- hexagonal Al₃Ir (P6₃/mmc, No. 194), O interstitial defect adjacent to an Ir vacancy defect (Oᵢ–Vac_Ir): PBEsol + defect scattering theory (remark: not checked against measurements; the lattice has imaginary phonons in one or more functionals; a host atom left its site as it relaxed; may depend on the cell's size) Tr(Δρ0)/(3c) (c → 0) 72.7 μΩ cm per at.%
- cubic Ta (Im3̄m, No. 229), N interstitial defect adjacent to a lattice vacancy (Nᵢ–Vac_Ta): RPBE + defect scattering theory Δρ0/c in the dilute limit 8.84 μΩ cm per at.%
- cubic Al₂La (Fd3̄m, No. 227), N interstitial defect adjacent to an Al vacancy defect (Nᵢ–Vac_Al): r²SCAN + defect scattering theory (remark: not checked against measurements) Δρ0/c in the dilute limit 48.0 μΩ cm per at.%
- hexagonal NbSi₂ (P6₂22, No. 180), P on Si's site near Si on Nb's site: LAK + defect scattering theory (remark: not checked against measurements; less reliable, as a host atom has left its site; another form has nearly the same energy) Tr(Δρ0)/(3c) (c → 0) 66.0 μΩ cm per at.%
- orthorhombic NiSi (Pnma, No. 62), Cl on Si's site near Si on Ni's site: RPBE + defect scattering theory (remark: not checked against measurements; another form has nearly the same energy) Tr(Δρ0)/(3c) (c → 0) 40.5 μΩ cm per at.%
- CoSi2 (Fm-3m), interstitial Cr next to a vacancy of Co, in a hole beside the vacant site: r²SCAN + defect scattering theory (remark: not checked against measurements; it's magnetic in only some functionals) Δρ0/c in the dilute limit 19.0 μΩ cm per at.%
- orthorhombic Al₂Ti (Cmmm, No. 65), O interstitial defect adjacent to an Al vacancy defect (Oᵢ–Vac_Al), vacancy on the 2d Al site, with the a axis shorter than b: r²SCAN + defect scattering theory (remark: not checked against measurements) Tr(Δρ0)/(3c) (c → 0) 37.1 μΩ cm per at.%, residual resistivity increase per at.% of defects along [100], dilute limit 17.9 μΩ cm per at.%, b-axis residual resistivity per atomic percent in the dilute limit 33.5 μΩ cm per at.%, Δρ0,c per at.% in the dilute limit 60.0 μΩ cm per at.%
- cubic NiAl (Pm3̄m, No. 221), F at a vacancy of Ni near Ni on Al's site: RPBE + defect scattering theory (remark: not checked against measurements; another form has nearly the same energy) Δρ0/c in the dilute limit 13.9 μΩ cm per at.%